According to ωB97X-D3(BJ), gaseous In(NMe3)⁻ (triplet, in loosely held pieces, anion of: (trimethylamine)indium) has a Hirshfeld charge on the In atom of -0.89 e and a Hirshfeld spin population on the In atom of 1.86.